low-density a-InGaZnO4 model with ρ = 4.75 g·cm⁻³, O atom (of those within 4 Å) whose 1s level changes most at an O vacancy (charge +2) by LAK ΔSCF on r2SCAN geometries (remark: not checked against measurements; a learned potential made the glass; without the cell's charged background, about 0.2 eV higher per unit of positive charge; some sites aren't minima in HSE06; some sites include a lasting rearrangement of the glass) -> O 1s core-level binding energy shift relative to the O average in the defect-free film, averaged over the 4 sites bonded to 1 In and 2 Ga 0.90 eV, O 1s BE shift vs. the defect-free film's O mean (average of the 5 sites with 1 In, 1 Ga, and 1 Zn nearest neighbors) 0.58 eV
SiO2 (amorphous, 4.1 surface OH per nm²), Al atom (in C2H5Al; bonded to C, and to 2 O of the surface) of the adsorbed product of the step O-H* + O-AlEt2* → (O)2AlEt* + C2H6 (earlier: AlEt3 monomer binds at O-H and loses Et as C2H6), surface concentration Γ = 0.69 nm⁻² by r2SCAN on r2SCAN+rVV10 geometries (remark: one small patch, and a learned potential made the glass; the surface is metastable, as it has a lower form; the product may have lower forms) -> ground-state q_Bader(Al) 2.36 e, Bader charge of Al with the core hole (hole charge included) 2.59 e, gain in QTAIM electron population of the adsorbate due to the core hole (exaggerates the charge transfer) 0.33
Ru [P63/mmc], Ru-site As at the energy barrier top for 1/3[-12-10] shear on (10-10) by PBEsol on r2SCAN geometries (remark: not checked against measurements) -> ΔE_seg (site adjacent to the fault plane, nearest position, negative = segregation favored) -0.666 eV, E_seg at the most stable site near the fault, negative for binding -0.852 eV